First-principles data

LAK on r²SCAN geometries run on amorphous InZnO_x (In/Zn = 2/1), O atom (bonded to 4 In; 3.79 Å from the defect) at interstitial H (charge -1; as H on metal; nearest metals In at 1.8 Å, In at 2.1 Å, In at 2.4 Å, Zn at 3.0 Å and Zn at 3.1 Å) (remark: such values missed their lab check; a learned potential made the glass; usually not the lowest form at this charge) finished: oxygen-17 quadrupolar coupling C_Q = 1.78 MHz
r²SCAN molecular dynamics run on α-quartz SiO2(10-10) with 7.6 vicinal silanols per nm², recoil ejection of Si(OH) from the surface, kick along the outward normal to the group Si(OH) as a whole, which has 3 Si-O bonds to the surface and whose Si lies 1.35 Å below the highest atom, 1.31 nm² cell at 0 K (remark: not checked against measurements) finished: estimated kinetic energy of outward center-of-mass motion of escaped SiO(OH) for a recoil of 26.13 eV = 0.64 eV, estimated kinetic energy of outward center-of-mass motion of escaped Si(OH) for a recoil of 29.2 eV = 5.53 eV
HSE06 + one-dimensional multiphonon theory run on baddeleyite-type hafnium oxide, N_O-Ta_Hf associate, 4-fold Hf-coordinated O site, mean distance 2.20 Å, total magnetic moment 0 μB for q = 0 and 1 μB for q = -1 (remark: near or past the s-wave limit, so it only shows fast capture; such values missed their lab check badly, and real capture can be far faster) finished: electron-capture cross section of the 0 charge state at 300 K, direct multiphonon process = 5.2e-14 cm², electron-capture cross section of the 0 charge state at 150 K, direct multiphonon process = 8e-14 cm², electron-capture cross section of the 0 charge state at 450 K, direct multiphonon process = 3.8e-14 cm², direct multiphonon rate coefficient for electron capture at T = 300 K into the defect with initial charge q = 0 = 4.8e-07 cm³/s, Eσ for electron capture near 300 K, initial charge state q = 0 = -0.02 eV
HSE06-D3(BJ)//r²SCAN+rVV10 run on (100)-oriented Si0.5Ge0.5 with a 2×1 surface whose dimer atoms each carry one Cl, etch step (*Si)2SiCl2 + HCl(g) → (*Si)SiCl3 + *SiH (HCl breaking the Si-Si back bond; once the site has reacted with 1 Cl2), initial d(Si–Cl) = 2.04 and 2.06 Å, d(Si–Si) = 2.33 and 2.33 Å at the reacting Si, 2.33 Å bond cleaved, 1.22 nm² supercell (remark: not checked against measurements; includes the strain of a crowded layer; one random arrangement of the alloy) finished: pre-reaction adsorption energy (negative = favorable) = -0.19 eV, reaction energy from separated reactants to product = -0.72 eV, energy change on forming the product from the separated reactants at the most favourable site identified = -1.00 eV
LAK on r²SCAN geometries run on amorphous In-Ga-Zn oxide (In:Ga:Zn = 1:4:1), Ga atom (bonded to 5 O at 1.88 to 2.04 Å), defect-free, quenched sample 3 (remark: such values missed their lab check; a learned potential made the glass) finished: quadrupole interaction constant C_Q of the ⁷¹Ga nucleus = -14.2 MHz
r2SCAN meta-GGA run on Re segregated at the Σ5 (210)[001] symmetric tilt grain boundary in bcc W, solute concentration at the boundary of 1 atom/0.90 nm² (remark: not checked against measurements) finished: solute energy at the most stable free-surface site on either side of the fracture, relative to substitutional solution in bulk W (negative = segregates) = -0.49 eV
r²SCAN+rVV10 run on single Re atom on freestanding pristine monolayer 1T-PtS2 (remark: this method missed its lab check; may not be converged) finished: ETS − E_free atom for penetration through the sheet = -3.20 eV
HSE06 hybrid DFT run on gallium nitride (GaN), Zn_Ga-F_i associate, charge -1, spin 1/2, about Cs symmetry, nucleus: Ga with 4 N at 1.89 to 1.96 Å, 1.89 Å from the atom with the most spin finished: ⁶⁹Ga nuclear quadrupole coupling eQV_zz/h = 18.9 MHz, quadrupole asymmetry parameter = 0.37, Voronoi spin population of the atom = -0.003 electrons, s-projected spin magnetization within the atom's PAW sphere = -0.006 electrons, p contribution to the site's PAW-sphere spin magnetisation = -0.010 electrons, atomic d spin population ρd (PAW sphere) = 0.011 electrons
r²SCAN+rVV10 on rescaled rev-vdW-DF2 geometries run on substitutional As at a top-layer Al site of the Al-terminated NiAl(100) surface (remark: the same calculation in rev-vdW-DF2 missed its lab check on pure metals; metastable, as the impurity lies lower away from the site; reference state: run without spin, though it may be magnetic) finished: segregation energy ΔE_seg referenced to a like site 5.7 Å beneath the surface (negative values favour this site) = -1.88 eV
HSE06-D3//r²SCAN+rVV10 run on Si2H6 on a fluorinated bixbyite Y2O3(111) slab with 3.1 F in bridging sites per nm², coverage 0.52 × 10¹⁴ cm⁻², molecular state (remark: not checked against measurements) finished: Ead (negative values indicate attraction to the surface) = -0.98 eV
RPBE//rev-vdW-DF2 run on SiH3SiH2SiH2 adsorbed on Ru/Si-terminated CsCl-type RuSi(110) precovered with 3.1 PF3 per nm², in-plane cell area 0.97 nm² (remark: the same calculation in rev-vdW-DF2 missed its lab check on clean surfaces; an adsorbate has partly split) finished: formation energy ΔEf with respect to gaseous SiH4 and H2 = 0.01 eV, shift in adsorption energy vs. the clean surface (positive if weaker) = 1.92 eV
HSE06-D3(BJ)//r²SCAN+rVV10 with a ωB97M-V cluster correction run on stepped Si(001)-(2×1) with rebonded SB steps, H-terminated except at the reaction site, reaction GeCl4(g) → GeCl3* + Cl* (dissociative adsorption) at the two atoms of the upper terrace's last dimer (bare Si and bare Si), A = 4.73 nm² per surface cell (remark: not checked against measurements) finished: adsorption energy prior to reaction, negative for binding = -0.48 eV, reaction energy relative to the separated reactants = -3.39 eV
rev-vdW-DF2 run on Co(CO)3(NO) adsorbed on Al/Co-terminated CoAl(110) precovered with 4.4 H per nm², 0.91 nm² cell finished: shortest bond from adsorbate Co to surface Co = 2.45 angstrom, minimum adsorbate–surface Co–Al distance = 2.73 angstrom, minimum adsorbate–surface C–Co distance = 1.81 angstrom, minimum adsorbate–surface N–Al distance = 1.84 angstrom, minimum adsorbate–surface N–Co distance = 1.87 angstrom, minimum adsorbate–surface O–Al distance = 1.82 angstrom
r²SCAN+rVV10 on r²SCAN geometries run on fluorinated α-Al2O3(0001) with 5.1 terminal F and 5.1 bridging F per nm², recoil ejection of F from the surface, F knocked outward at 0° to the surface normal, starting 2.33 Å below the highest atom, 3 F-Al bonds to the substrate, 1.37 nm² supercell at 0 K (remark: not checked against measurements) finished: E_removal (neutral F to infinite separation, unrelaxed) = 8.00 eV
ωB97X-D3(BJ) run on the product complex of the gas-phase ligand exchange SnHCl3 + AlH3 → SnH2Cl2 + AlH2Cl, singlet finished: Al-Cl internuclear distance for the bond formed in going from reactants to products = 2.18 angstrom, Al–Cl Mayer BO (bond made in the reaction) = 0.87
ωB97X-D3(BJ) run on the gas-phase oxidative addition RhH(PF3)3 + H2 → RhH3(PF3)3 finished: Rh Hirshfeld charge (first reactant) = -0.06 e, H–H distance of the second reactant's reacting bond = 0.76 angstrom, Mayer bond order (MBO) of the second reactant's reacting H–H bond = 1.00